DFT results

1. orthorhombic ordered Zr₀.₂Ti₀.₈N in #71, (001) surface plane, 7.6 Å thick film: r²SCAN surface energy 2.91 J/m2
2. InSb, (110) surface plane, 14.1 Å thick film: AM05 (remark: doubtful: it includes the strain energy of another functional's geometry) surface energy 0.37 J/m2
3. orthorhombic Fe₃Mn₂ in #69, (010) surface plane, 7.8 Å thick film: MEAM (force field) surface energy 2.00 J/m2
4. monoclinic ordered Sc₀.₇₅Al₀.₂₅N in #12, (010) surface plane, 7.8 Å thick film: PBEsol (remark: doubtful: it includes the strain energy of another functional's geometry) surface energy 2.82 J/m2